First-principles data

Task: estimate the HSE06 result for GeTe2 (Fdd2, orthorhombic) (under biaxial strain of +1.5% in the (001) plane).
Answer: theoretical bandgap 1.39 eV
Measurements on GeTe2 (phase not stated) find an optical gap of 0.82 eV (film, annealed at 100 °C, partly crystallised, Tauc plot).

Task: estimate the r²SCAN result for Zn5Be2S4Se3 (R3m, rhombohedral).
Answer: theoretical bandgap 2.31 eV

Q: What does DD-RSH-CAM give for Au2SrGeS2Se2 (C2, monoclinic)?
A: The theoretical bandgap is 2.14 eV.

Q: What does LDA give for AlGa6P3Sb4 (R3m, rhombohedral) (lattice parameters set to Ga6AlP3As4 values)?
A: The theoretical bandgap is 0.00 eV.

Q: What does r²SCAN give for Al2SiTe (I-42d, tetragonal)?
A: The theoretical bandgap is 1.28 eV.

Task: estimate the HSE06 result for Mg3BN3 (P63/mmc) (+0.5% biaxial strain in the (11-20) plane).
Answer: theoretical bandgap 2.60 eV

Q: What does HSE06 give for Ru2LiB2 (P4/mbm, tetragonal)?
A: The theoretical bandgap is 0.00 eV.

Q: What does HSE06 give for YAlO3 (R32)?
A: The theoretical bandgap is 5.87 eV.

Q: What does N12-SX give for NbHf (Cmmm, orthorhombic)?
A: The theoretical bandgap is 0.00 eV.
Measurements on NbHf (phase not stated) find a band gap of 0 eV (a metal, no gap).

Q: What does HSE06+D3(BJ) give for ordered Hf0.5Zr0.5S2 (C2/m, monoclinic) (under uniaxial strain of -4.5% in the [010] direction, other dimensions fixed)?
A: The theoretical bandgap is 1.17 eV.

Task: estimate the DSH result for Al2PBi (I-42d, tetragonal) (+1.5% strain applied along the [001] axis).
Answer: theoretical bandgap 1.56 eV

Q: What does HSE06 give for Cd2Zn2RhSc (Imm2, orthorhombic)?
A: The theoretical bandgap is 0.20 eV.

Task: estimate the HSE06 result for PbOsNbLi (F-43m, cubic).
Answer: theoretical bandgap 1.00 eV

Task: estimate the SCAN result for NiRhSr (Imma, orthorhombic).
Answer: theoretical bandgap 0.00 eV

Q: What does WC give for ordered TiGa0.5Al0.5 (Fm-3m, cubic) (lattice parameters set to Sc2GaAl values)?
A: The theoretical bandgap is 0.00 eV.

Task: estimate the HSE06 result for Hg3S2Se (Pmn2_1, orthorhombic) (lattice parameters set to Cd3S2Se values) (remark: doubtful: the cells may be in different spin or electronic states, so their differences needn't come from the stated change).
Answer: theoretical bandgap 0.17 eV

Task: estimate the HSE06 result for Mg2LaNbO6 (I4/m).
Answer: theoretical bandgap 2.75 eV

Task: estimate the PBEsol0 result for Ca2SrBaSb2O (I4mm, tetragonal) ((001) in-plane biaxial strain of -3.6%, no out-of-plane cell relaxation).
Answer: theoretical bandgap 1.57 eV

Task: estimate the AM05 result for TiPd3Si8 (Pm-3m).
Answer: theoretical bandgap 0.00 eV

Q: What does HSE06 give for Cs3KAu2AsP (Pm)?
A: The theoretical bandgap is 1.45 eV.

Q: What does HSE06 give for Ca2SnTe3 (Immm)?
A: The theoretical bandgap is 1.54 eV.

Q: What does r2SCAN+rVV10 give for FeCu2Cl4 (I-42m, tetragonal)?
A: The theoretical bandgap is 0.59 eV.

Q: What does r²SCAN give for Li2BF5 (I4_1/amd, tetragonal)?
A: The theoretical bandgap is 8.64 eV.

Task: estimate the DD-PBE0 result for Al2ZnO4 spinel ((001) in-plane biaxial strain of -1.5%, no out-of-plane cell relaxation).
Answer: theoretical bandgap 7.43 eV